{"compound": "α-cristobalite SiO2(101) surface with 4.9 single silanol groups per nm²", "system": "O atom (in C8H21HfO4; bonded to H, C and Hf; donating an H bond to O) of reacted Hf(OEt)4 (turned into C8H21HfO4 (with H from the slab, on O)), coverage 0.61 per nm²", "method": "PBEsol ΔSCF on r²SCAN+rVV10 geometries", "remark": "its lab check passed, but had no case like this; other products may be lower", "binding energy Eb of the oxygen 1s level with respect to the vacuum level of the surface without adsorbates (calibrated to one measured line) [eV]": 538.79, "O 1s BE shift from the substrate signal [eV]": 0.85}